First-principles data

Task: estimate the PBEsol, with HSE06's band energies result for BaZnO2 (P3121) (carriers: electrons).
Answer: electron mobility along the highest-mobility axis (full matrix elements) 72 cm2/V·s, in-plane (basal) mobility of electrons in a uniaxial crystal 62 cm2/V·s, electron mobility along the c axis of a tetragonal, trigonal or hexagonal crystal 72 cm2/V·s, μ(m*_DOS/m_0)^(3/2) for electrons 16 cm2/V·s, electron transport relaxation time τ_e 15 fs and magnitude of the Seebeck coefficient at an electron concentration of 10¹⁸ cm⁻³ in that model 330 μV/K